DFT results

| formula | space group | case | functional | remark | result |
|---|---|---|---|---|---|
| Ta₄Nb₄NiPd₃ | I4mm | at a pressure of 3 GPa | PBEsol | without LO-TO splitting | highest optical phonon frequency at Γ 257 cm⁻¹ |
| CuRh2Pt | I4/mmm | - | LDA | - | Fermi-surface average of vF 2.759 10⁵ m/s |
| ordered MgIn₁.₅Ga₀.₅O₄ | R3̄m | - | TASK | - | theoretical direct band gap 3.885 eV |
| CaGe₂O₅ | P1̄ | under biaxial strain of -2% in the (100) plane | HSE06 | - | theoretical band gap Eg 4.94 eV |